{"formula": "monolayer WSe2", "case": "one impact of a neutral 5 eV H atom, normal-incidence trajectory aimed 0.1 Å off the highest W, 1.84 Å from one top-layer Se and 1.87 Å from another, slab at 0 K, depths from the highest host atom, positive downward", "xc": "r2SCAN molecular dynamics", "remark": "one trajectory, not a mean", "projectile kinetic energy at 0.3 fs [eV]": 5.07, "projectile kinetic energy at 2.3 fs [eV]": 5.08, "projectile kinetic energy at 4.3 fs [eV]": 4.92, "projectile kinetic energy at 6.4 fs [eV]": 4.45, "projectile kinetic energy at 8.6 fs [eV]": 4.47, "projectile kinetic energy at 11.4 fs [eV]": 0.06}
{"formula": "amorphous In-Ga-O with In:Ga = 1:1", "case": "O atom (bonded to 2 In and 1 Ga; 3.41 Å from the defect) at interstitial H (charge -1; as a hydroxyl; nearest metals Ga at 2.3 Å, Ga at 2.6 Å, In at 2.6 Å, Ga at 2.7 Å and In at 2.7 Å)", "xc": "HSE06 on r2SCAN geometries", "remark": "such values missed their lab check; a learned potential made the glass; metals trap two of the electrons, and in HSE06 such forms are almost never as stable as charge +1; includes a lasting rearrangement of the glass", "¹⁷O quadrupole coupling constant (C_Q) [MHz]": 3.09}
{"formula": "Si-doped polar orthorhombic Hf0.75Zr0.25O2 (Pca2₁) with Si on 3.12% of cation sites", "case": "stress-free, single Hf23Zr8SiO64 special quasirandom structure, collective polarization reversal through the nonpolar tetragonal intermediate", "xc": "LDA", "remark": "the same calculation in r2SCAN+rVV10 missed its lab check; the tetragonal structure is distorted; real films switch at far lower fields", "intrinsic Ec from the steepest slope of the path (forward) [MV/cm]": 13.6, "intrinsic Ec from the steepest slope of the path (backward) [MV/cm]": 12.1}
{"formula": "GaP (F-43m) with Ge on 3.12% of the P sites (7.7×10²⁰ cm⁻³)", "case": "periodic array of neutral dopants, at the undoped r2SCAN lattice, no spin-orbit coupling", "xc": "HSE06 on r2SCAN geometries", "remark": "not checked against measurements", "valence band edge shift due to doping (lowest split component) [eV]": -0.597, "spectral weight in the lowest-energy level arising from valence band edge splitting [%]": 14, "valence band edge shift due to doping (second split component from the bottom) [eV]": 0.228, "spectral weight (SW) of the second lowest of the levels split from the top of the valence band [%]": 85}